formula  theory  remark  result
CuGaS2(110) covered by Sr3P2O8(01-12)  r²SCAN+rVV10  -  work of interfacial separation 0.924 J/m²; shortest film–substrate distance 1.93 Å; potential step due to the interface dipole -2.08 eV
P4/nmm SnO(001) on Fm-3m NaBr(100)  r²SCAN+rVV10  -  work of interfacial separation 0.177 J/m²; shortest film–substrate distance 3.75 Å; potential step due to the interface dipole -0.0372 eV
Ta(110) covered by LuIr2(100), fit 4  r²SCAN+rVV10  -  work of interfacial separation 4.70 J/m²; shortest film–substrate distance 2.47 Å; contact potential -0.117 eV
LaCuO2(01-12) covered by SmSI(0001)  r²SCAN+rVV10  -  work of interfacial separation 0.288 J/m²; shortest film–substrate distance 3.48 Å; potential step due to the interface dipole -0.192 eV
NdHg(110) covered by V3Ge(110)  r²SCAN+rVV10  -  work of interfacial separation 2.73 J/m²; shortest film–substrate distance 2.63 Å; contact potential 0.400 eV
WC(10-10) covered by NbIr(101)  r²SCAN+rVV10  -  work of interfacial separation 5.16 J/m²; shortest film–substrate distance 2.00 Å; contact potential -1.08 eV
NaInS2(10-14) covered by RuAl(110), fit 2  r²SCAN+rVV10  this method failed a lab check: work of separation  work of interfacial separation 1.60 J/m²
BaHCl(001) covered by CuCrO2(1-102)  r²SCAN+rVV10  -  work of interfacial separation 0.540 J/m²; shortest film–substrate distance 2.46 Å; potential step due to the interface dipole 0.111 eV